Calculated properties

Formula	Symmetry	System	Functional	Calculated largest energy gap near the Fermi level [eV]	Calculated HOMO-LUMO energy gap ΔE_HL [eV]
orthorhombic ordered Ga₀.₅Al₀.₅P₀.₅As₀.₅	Pmm2	Cd(Al), substitution level 1/8	DFT-PBEsol	1.002	0.000